Calculated properties

Calculations on AlB<sub>3</sub>Sb<sub>2</sub>As<sub>2</sub> (space group Cm) with HSE06 hybrid DFT yield a calculated bandgap energy of 0.33 eV.